Task: estimate the r²SCAN+rVV10 result for the (311) surface plane of L12 TiCo₃ (film thickness 4.3 Å) (remark: doubtful).
Answer: work function 4.3 eV

Task: estimate the r²SCAN result for a neutral Se vacancy defect (Vac_Se) (next to 4 Mo) in Chevrel-phase NaMo₆Se₈ (30-atom supercell) (remark: doubtful: the average over energy may be far from the value at the Fermi level itself, and can even change the other way).
Answer: density of states within about 0.4 eV of the Fermi level 0.410 states/eV per atom

Task: estimate the r²SCAN result for the (110) surface plane of tetragonal Ag1 Au1 In1 (space group I4mm) (film thickness 9.0 Å) (remark: doubtful).
Answer: density of states within about 0.2 eV of the Fermi level 0.266 states/eV per atom

Task: estimate the GGA-PBEsol result for a Ru atom occupying a Fe lattice site (Ru_Fe) in rhombohedral Fe1 Mn3 Si4 (space group R3) (1 of 4 replaced).
Answer: density of states within about 0.4 eV of the Fermi level 0.805 states/eV per atom, spin polarisation near the Fermi level -20.75 %, net spin moment of the cell 10.8 μB and largest spin moment on one atom 0.932 μB

Task: estimate the rev-vdW-DF2 result for the (001) surface plane of orthorhombic Ba2 Pb1 (space group Pnma) (film thickness 15.9 Å) (remark: doubtful: it includes the strain energy of another functional's geometry).
Answer: surface energy 0.7 J/m²

Task: estimate the r²SCAN result for a neutral Si vacancy defect (Vac_Si) (site 4 of 4) in monoclinic Co3 Ni1 Si8 (space group C2/m) (36-atom host supercell, chemical potentials taken from the elemental phases) (remark: doubtful: it includes the strain energy of another functional's geometry).
Answer: defect formation energy 2.1 eV

Task: estimate the GGA-PBEsol result for monoclinic Al4 As3 In8 P6 Sb3 (space group Cm).
Answer: energy of formation -0.2 eV per atom

Q: What does GGA-PBEsol give for trigonal Al4 Fe7 Ga1 (space group P-3m1)?
A: The computed band gap is 0.0 eV.

Q: What does GGA-PBEsol give for neutral antisite Zn on the Al sublattice (Zn_Al) in tetragonal Al1 Zn1 (space group P4/nmm) (32-atom supercell) (remark: doubtful)?
A: The density of states within about 0.4 eV of the Fermi level is 0.341 states/eV per atom.

Task: estimate the HSE06 result for triclinic Co1 La2 Ni1 O5 (space group P-1).
Answer: computed band gap 2.8 eV

Task: estimate the r²SCAN+rVV10 result for the (010) surface plane of monoclinic Ca2 Fe2 Ge2 N1 (space group C2/m) (film thickness 5.9 Å).
Answer: net moment 0.7 μB per atom

Q: What does GGA-PBEsol give for the (100) surface plane of tetragonal Co1 Ir2 Ru1 (space group I4/mmm) (film thickness 5.6 Å) (remark: doubtful)?
A: The work function is 5.3 eV.

Task: estimate the GGA-PBEsol result for the (110) surface plane of monoclinic Ca1 I4 Li2 (space group C2/m) (film thickness 8.6 Å).
Answer: electron affinity 2.7 eV

Task: estimate the LDA result for a Se atom occupying a Sb lattice site (Se_Sb) in orthorhombic Ag1 K2 Sb1 (space group Cmcm) (12.5% Se substitution) (remark: doubtful).
Answer: net spin moment of the cell 0.000 μB and largest spin moment on one atom 0.000 μB

Task: estimate the PBEsol+SOC result for a S atom occupying a B lattice site (S_B) in tau-boride Co₂₀Al₃B₆ (1 of 6 replaced).
Answer: density of states within about 0.4 eV of the Fermi level 1.077 states/eV per atom, net spin moment of the cell 15.46 μB, largest spin moment on one atom 1.141 μB and largest orbital moment on one atom, in size 0.056 μB

Task: estimate the SG4 result for the (001) surface plane of monoclinic Au3 Bi2 In2 (space group C2/m) (film thickness 5.7 Å) (remark: doubtful: it includes the strain energy of another functional's geometry).
Answer: surface energy 0.3 J/m²

Task: estimate the r²SCAN result for tetragonal Ag1 Hf1 Zr1 (space group P4/mmm).
Answer: computed band gap 0.0 eV

Q: What does r²SCAN give for Cd2Zn3SSe4 (space group R3m)?
A: The lattice constant a is 4.092 Å and the lattice constant c is 50.49 Å.

Q: What does LDA give for the (100) surface of Ag7Cu2 (space group C2/m) (8.6 Å film)?
A: The work function is 4.7 eV.

Q: What does MS-PBEl give for the (110) surface plane of tetragonal Fr1 In1 O2 (space group I-42d) (film thickness 20.2 Å)?
A: The computed smallest direct gap is 1.764 eV.

Q: What does GGA-PBEsol give for cubic Co1 Ir1 Si1 Ti1 (space group F-43m) (remark: not the ground state)?
A: The energy of formation is -0.7 eV per atom.

Task: estimate the LDA result for a Bi atom occupying a Cd lattice site (Bi_Cd) (site 2 of 2) in tetragonal Cd2 Ge1 P4 Si1 (space group I-4) (1 of 10 replaced).
Answer: substitution energy 2.2 eV

Q: What does r²SCAN give for the (110) surface of Rh5Cu (space group C2/m) (10.2 Å film)?
A: The work function is 4.6 eV.

Q: What does r²SCAN give for Fe3Ni5 (space group R3m)?
A: The energy of formation is 0.0 eV per atom.

Q: What does HISS give for the (100) surface plane of orthorhombic Co1 O4 V1 (space group Cmcm) (film thickness 8.1 Å) (remark: doubtful)?
A: The net moment is 0.2 μB per atom.

Task: estimate the HSE06 result for the (001) surface plane of monoclinic As1 Ga1 Na1 (space group C2/m) (film thickness 14.2 Å).
Answer: computed band gap 0.9 eV

Task: estimate the r²SCAN result for monoclinic Cs1 F6 La1 Rb2 (space group C2/m).
Answer: energy of formation -3.5 eV per atom

Task: estimate the BEEF-vdW result for the (11-20) surface of MnFeCoNi (space group P3m1) (7.3 Å film) (remark: doubtful).
Answer: work function 4.4 eV

Q: What does HISS give for the (10-10) surface plane of trigonal Cu2 Pt3 (space group P-3m1) (film thickness 4.7 Å) (remark: doubtful: it includes the strain energy of another functional's geometry)?
A: The surface energy is 2.2 J/m².

Task: estimate the rev-vdW-DF2 result for orthorhombic Ir1 Pt1 Si2 Zr2 (space group Pmn2₁).
Answer: density of states within about 0.4 eV of the Fermi level 0.485 states/eV per atom

Q: What does r²SCAN give for the (010) surface plane of orthorhombic In1 Pd2 (space group Pnma) (film thickness 10.4 Å)?
A: The density of states within about 0.2 eV of the Fermi level is 0.387 states/eV per atom.

Q: What does GGA-PBEsol give for a Ti atom occupying a Nb lattice site (Ti_Nb) in rhombohedral Ba2 La1 Nb1 O6 (space group R-3) (1 of 4 replaced)?
A: The substitution energy is 1.8 eV.